glassy SiO2 of low density, one CO2 molecule, at the top of the barrier in one periodic cell's bottleneck, closest contact 3.00 Å between C of the gas and O of the glass, opening centred 3.01 Å from the nearest atom of the undisturbed structure
functional: r²SCAN+rVV10
remark: the glass is a bond-switching model; what the saddle joins is unconfirmed; a lower path may be missing; the top is approximate, as no saddle converged
net Bader charge on the molecule: -0.01 e
max. bond length (molecule): 1.169 Å
greatest distance moved by any atom of the glass: 0.03 Å
glass strain energy: 0.00 eV

organosilicate glass (SiCOH) with two methyl groups to three Si (modelled as Si27C18O45H54), one HCl molecule, at one cell's lowest site, centred 2.92 Å from the nearest atom of the undisturbed glass, closest contact H to O 1.91 Å, at rest
functional: r²SCAN+rVV10
remark: the glass is a bond-switching model
net Bader charge on the molecule: -0.02 e
intramolecular bond distance: 1.301 Å
greatest distance moved by any atom of the glass: 0.13 Å
glass strain energy: 0.03 eV